Simulation summary

monoclinic silver aluminum ditelluride (AgAlTe2) (Pm); DFT-r2SCAN; density of electronic states g(E) within roughly 0.4 eV on either side of the Fermi level: 0.429 states/eV per atom
monoclinic Sn3PtS3Se3Te2 (Pm); DFT-PBEsol; density of electronic states g(E) within roughly 0.4 eV on either side of the Fermi level: 0.198 states/eV per atom
hexagonal zirconium(III) chloride (ZrCl3) (P6_3/mcm); DFT (LDA) (remark: doubtful); density of electronic states g(E) within roughly 0.4 eV on either side of the Fermi level: 0.331 states/eV per atom
vacancy-ordered double perovskite Rb2WCl6 (Fm-3m), neutral W vacancy, 36-atom cell; DFT-PBEsol (remark: doubtful); density of electronic states g(E) within roughly 0.4 eV on either side of the Fermi level: 0.446 states/eV per atom